HSE06 on r2SCAN geometries gives an O atom (bonded to 2 Ga and 1 Zn; 3.22 Å from the defect) at interstitial H (charge -1; as H on metal; nearest metals In at 1.8 Å, In at 2.3 Å, Ga at 3.2 Å, Zn at 3.5 Å and Ga at 3.5 Å) in low-density a-InGaZnO4 (ρ = 5.53 g/cm³) (remark: such values missed their lab check; a learned potential made the glass; usually not the lowest form at this charge) a ¹⁷O C_Q of 5.33 MHz.